DFT results

[RPBE] O transport along the coincidence interface of Mo(110) with TaN(0001) of WC type, N-terminated, matched at 15:14 surface cells, rotated by 0.4°, TaN strained by 1.4% and -0.7% (remark: the same calculation in r2SCAN missed its lab check; an idealized interface; metastable, as the host can rebuild around the defect; the path in the bulk is nearly flat, and its top is unsure): activation energy difference relative to bulk diffusion, along the easiest direction = 1.56 eV, difference between grain-boundary and bulk activation energies plus segregation energy (lowest-barrier direction) = -0.51 eV
[DFT-r2SCAN] Re diffusion along the Σ7 (21-30)[0001] symmetric tilt grain boundary in hcp Ru (remark: this method missed its lab check; may depend on the cell's width): activation energy difference relative to bulk diffusion, along the easiest direction = -2.86 eV, difference between grain-boundary and bulk activation energies plus segregation energy (lowest-barrier direction) = -3.01 eV